First-principles data

PBEsol predicts that SiGe7 [P-4m2] has a lowest optical phonon at the zone centre (negative if imaginary) of 67.09 cm⁻¹. r2SCAN predicts that Zr2Pd3Ag [P4mm] has a volume of 17.6 Å³/atom.